First-principles data

monoclinic tungsten titanium oxide (WTi3O8) (space group P2/m, monoclinic), neutral W-on-Ti antisite (WTi) (site 1 of 2), 24 atoms/cell; r2SCAN; mean outward shift of the defect site's first shell of neighbours: -0.010 Å
tetragonal NaLiInGaS4 (space group I-4, tetragonal); PBEsol; mean electronic relative permittivity: 4.783; long-wavelength refractive index (mean over directions): 2.187; birefringence (extraordinary less ordinary index): 0.072
Co-Ni compound Co5Ni2, (001)-oriented slab, film thickness ~11 Å, {210}-oriented with respect to the parent cubic axes; r2SCAN; density of states within about 0.2 eV of the Fermi level: 0.818 states/eV per atom; spin polarisation near the Fermi level: -64.21 %; largest spin moment on one atom: 2.169 μB
tetragonal ordered PbSe0.375Te0.625 (space group P-4m2, tetragonal); rMS-RPBEl; calculated widest gap near the Fermi level: 0.446 eV; calculated gap between filled and empty levels: 0.446 eV
La2Zn2In (space group P4/mbm), neutral La-on-In antisite, 30-atom cell, from the pure elements; r2SCAN+D3(BJ)+SOC (remark: doubtful: it includes the strain energy of another functional's geometry); defect formation energy: 1.52 eV
trigonal Ti2N (dititanium nitride) (space group P-31m, trigonal); MACE-MPA-0 (machine-learned potential); elastic constant C44: 91.51 GPa; Poisson's ratio (Hill average): 0.269; longitudinal speed of sound in a polycrystal: 8.271 km/s; transverse speed of sound in a polycrystal: 4.651 km/s; elastic Debye temperature: 666.6 K
Ba4Cu3O6Se (space group Im-3m), neutral Ar interstitial, 28-atom cell, from the pure elements; PBEsol; defect formation energy: 3.91 eV
tetragonal Sc-Hf-Pd compound ScHfPd6 (space group P4/mmm, tetragonal), Au incorporated on the Pd sublattice (AuPd) (next to 4 Hf and 8 Pd), 1 out of 24; r2SCAN+rVV10 (remark: doubtful); substitution energy: 0.23 eV